First-principles data

PBEsol on HSE06 geometries gives Fe on Ga's site next to interstitial F in wurtzite GaN in P63mc (charge -1, spin 5/2, about Cs symmetry, nucleus: Ga with 4 N at 1.94 to 1.96 Å, 3.2 Å from the atom with the most spin, mean of 3 alike) a C_Q(⁶⁹Ga) of -2.81 MHz and a N↑ − N↓ in the atom's Voronoi cell of 0.013 electrons. PBEsol on HSE06 geometries predicts that a lithium atom occupying a gallium lattice site next to a nitrogen atom occupying an oxygen lattice site in monoclinic Ga2O3 (charge +2, spin 1/2, on the Ga site with 4 O at a mean 1.84 Å and the O site with 3 Ga at a mean 1.87 Å, about C1 symmetry, nucleus: Ga with 6 O at 1.91 to 2.17 Å, 3.03 Å from the atom with the most spin) has a C_Q(⁶⁹Ga) of -14.9 MHz and a N↑ − N↓ in the atom's Voronoi cell of 0.011 electrons.